Simulation summary

Q: What does PET-MAD-S 1.6 (machine-learned potential) give for Pb3S3Se2Sn2 (R-3m)?
A: The formation energy from the elements is -0.58 eV/atom.

Q: What does r2SCAN give for Br3ClCsMgRb (Imm2)?
A: The V/N is 34.0 Å³/atom.

Task: estimate the r2SCAN result for BaMg2P2 (P-3m1).
Answer: V/N 25.0 Å³/atom

Q: What does r2SCAN give for Hg3PbS4 (P-43m)?
A: The hole eff. mass (directional harmonic avg.) is 1.423 m_0 and the Γ-point frequency of the computational cell's topmost phonon branch is 261.7 cm⁻¹.